[DFT (LDA)] Pt4Ag (C2/m), (001) surface, 6.0 Å film (remark: doubtful: it includes the strain energy of another functional's geometry): specific surface energy = 2.37 J/m2